Calculations on the Y-Pd-Zn compound YPdZn4 (R3m) with WC yield a heat of formation of -0.40 eV per atom. With PET-MAD-S 1.6 (machine-learned potential), we obtain for ScAuPb (F-43m) a heat of formation of -0.64 eV per atom.